Task: estimate the r²SCAN+rVV10 result for R-3m NaLuS2(0001) on Fm-3m CaS(100), fit 2.
Answer: work of separation 0.403 J m-2, minimum atom–atom distance between film and substrate 2.62 angstrom and interface dipole potential step ΔV -0.809 eV

Task: estimate the r²SCAN+rVV10 result for bilayer WCu2Te4 (remark: this method failed a lab check: work of separation).
Answer: work of separation 0.358 J m-2